The (1 0 0) facet of tetragonal ZrPdAs2 (P4/nmm) (3.9 Å film) was studied in HSE06 hybrid DFT, where its electron work function equals 4.38 eV. Within DFT (PBEsol), rhombohedral Ra2AsI (R-3m) is found to have a minimum optical phonon frequency ω_min at the Γ point (imaginary modes negative) of 50.18 cm^-1. Within MACE-MPA-0 (machine-learned potential), Sr3Au2Sn2Pb2 (Cm) is found to have a formation enthalpy of -0.57 eV/atom. Within DFT (PBEsol), the (10-10) facet of wurtzite BP (P63mc) (16.5 Å film) is found to have an E_vac − E_CBM of 4.54 eV. Within HSE06 hybrid DFT, Lu substituting for Mo in MoIr3 (P63/mmc) (1 in 6) is found to have a N(E) within ~0.4 eV of EF of 0.413 states/eV per atom. Te-site As (3-fold site) in orthorhombic AgTe3I (Pmna) (1 in 24) was studied in HSE06 hybrid DFT, where its theoretical width of the largest electronic gap close to EF equals 1.428 eV and its theoretical gap between the highest occupied and lowest unoccupied levels equals 0.000 eV. Within DFT (PBEsol), the (1 1 0) facet of tetragonal PtRh2Ir (P4/mmm) (7.6 Å film) is found to have a theoretical band gap Eg of 0.00 eV. monoclinic WRb2F4Cl2 (C2/m) was studied in r2SCAN meta-GGA, where its lattice parameter along the a axis equals 12.12 Å, its unit cell dimension b equals 6.276 Å and its unit-cell edge length c equals 5.071 Å.